DFT results

| formula | symmetry | functional | result |
|---|---|---|---|
| V2IrNiSi2 | R3m | PET-OMat-S (machine-learned potential) | shear modulus (Hill average) 78.26 GPa; Young's modulus (Hill average) 204.4 GPa; elastic constant C11 287.4 GPa; elastic constant C12 124.6 GPa; elastic constant C13 112.1 GPa; elastic constant C33 304.7 GPa |
| Hf2ZrCAs | #160 | PET-MAD-S 1.6 (machine-learned potential) | shear modulus (Hill average) 63.15 GPa; Young's modulus (Hill average) 161.8 GPa; elastic constant C11 198.6 GPa; elastic constant C12 57.87 GPa; elastic constant C13 92.77 GPa; elastic constant C33 240.2 GPa |
| Sr2TiZnO6 | P4/mmm | MACE-MPA-0 (machine-learned potential) | shear modulus (Hill average) 52.47 GPa; Young's modulus (Hill average) 137.2 GPa; elastic constant C11 182.4 GPa; elastic constant C12 84.48 GPa; elastic constant C13 75.41 GPa; elastic constant C33 237.6 GPa |
| RhCoCuAl | #216 | MACE-MPA-0 (machine-learned potential) | shear modulus (Hill average) 66.91 GPa; Young's modulus (Hill average) 178.1 GPa; elastic constant C11 219.2 GPa; elastic constant C12 154.1 GPa; elastic constant C44 108.0 GPa; Poisson's ratio (Hill average) 0.331 |